| crystal | case | method | remark | result |
|---|---|---|---|---|
| F/NH-terminated amorphous Si₃N₄ (4.3 F nm⁻², 4.3 NH nm⁻²) | reaction RuO4 → RuO4* (in which the surface's N-Si bond parts), A = 1.16 nm² per cell | r2SCAN+rVV10 | one patch of a glass that a learned potential made; the slab has a lower form | dTS(O–Si) of the bond formed in the reaction 1.96 angstrom; N–Si separation at the saddle point for the bond that breaks 2.31 angstrom; lower limit on the imaginary-mode wavenumber at the TS 309 cm⁻¹ |
| a-SiO₂ with free OH at 1.4 per nm² | ligand transfer O* + Hacac → O-H* + acac*, which hands acac to a top Si atom (originally bonded to 4 O), surface area of 1.45 nm² per cell | r2SCAN+rVV10 | one patch of a glass that a learned potential made; the site is in a strained three-membered ring; the surface is metastable, as it has a lower form | r(O-Si) at the TS, bond formed 1.76 angstrom; r(H-O) at the TS, bond formed 1.06 angstrom; hydrogen-oxygen distance in the transition-state geometry, for the bond that breaks 1.39 angstrom; lower bound on the imaginary-mode wavenumber of the transition state 91 cm⁻¹ |